Calculated properties

| Crystal | Case | Theory | Remark | Dopant or impurity segregation energy, bulk Cu substitutional site as zero (negative if trapped) [eV] |
|---|---|---|---|---|
| Al at the fcc Cu Σ5 (210)[001] symmetric tilt GB | substituting on the most compressed Cu site, one solute atom per 0.86 nm² | r2SCAN | this method missed its lab check | 0.04 |